Calculated properties

## WAl5 (P6322)
RPBE results
volume: 15.8 Å³/atom